compound & case & method & remark & Ead (negative = bound) [eV] & adsorption energy relative to that on the clean surface (positive = destabilized) [eV] \\
\hline
N₂H₄ on the (0001) surface of ruthenium precovered with 5.9 chlorine atoms per nm² & 1.02 nm² cell & optB88-vdW//rev-vdW-DF2 & the same calculation in rev-vdW-DF2 missed its lab check on clean surfaces & -1.90 & -0.23 \\
CH₃ on the (211) surface of iridium precovered with 1.8 CH₂CHCH₂ species per nm² & 1.09 nm² cell & optB88-vdW//rev-vdW-DF2 & the same calculation in rev-vdW-DF2 missed its lab check on clean surfaces & -2.47 & 0.13 \\